formula & symmetry & theory & gravimetric heat capacity at constant volume (298 K) [kJ/(kg K)] \\
\hline
Nb2Co2GaSb & I-42d & r²SCAN & 0.277 \\
zircon-type LuPO4 & I41/amd & r²SCAN & 0.366 \\
Sc$_3$AlO$_6$ & Cmc2$_1$ & r²SCAN & 0.700 \\
Ni2MnGeO6 & R3 & r2SCAN+U & 0.534 \\
magnesium manganese(III) oxide (MgMn$_2$O$_4$) & I4$_1$/a & r2SCAN+U & 0.658 \\
Cs$_2$SnS$_3$ & C2/m & r2SCAN+rVV10 & 0.293 \\
KTlO & C2/m & r2SCAN+rVV10 & 0.268 \\
CsHoCoSe$_3$ & Cmcm & r2SCAN+rVV10 & 0.243 \\
C$_{10}$H$_{10}$Cl$_4$MnN$_2$ & C2/c & r2SCAN+rVV10 & 0.818 \\
Mg$_2$CoCr$_3$S$_8$ & R-3m & r²SCAN & 0.583 \\
octalithium stannate (Li$_8$SnO$_6$) & R-3 & r²SCAN & 0.991 \\
ordered MgTe$_{0.5}$S$_{0.5}$ & I-42d & r2SCAN+rVV10 & 0.435 \\
Pb2CrF7 & P21/c & r2SCAN+U & 0.364 \\
holmium oxide chloride (HoOCl) & P4/nmm & r²SCAN & 0.296 \\
monoclinic MgCu$_{2}$SiTe$_{3}$S & Cm & r2SCAN+rVV10 & 0.311 \\
Zn4TeSe3 & R3m & r2SCAN+rVV10 & 0.303 \\
K$_3$P$_{11}$ & Pbcn & r2SCAN+rVV10 & 0.661 \\
MgInAlF6 & P312 & r²SCAN & 0.649 \\
Rb$_2$CaH$_4$ & I4/mmm & r²SCAN & 0.563 \\
NdTm$_3$S$_6$ & P2$_1$/m & r²SCAN & 0.273 \\
SrCoF$_5$ & C2/c & r2SCAN+U & 0.621 \\
BaZnMnTe3 & Cmcm & r2SCAN+rVV10 & 0.228 \\
praseodymium(III) bromide (PrBr$_3$) & P6$_3$/m & r2SCAN+rVV10 & 0.255 \\
RbPSe$_2$S & Immm & r2SCAN+rVV10 & 0.368 \\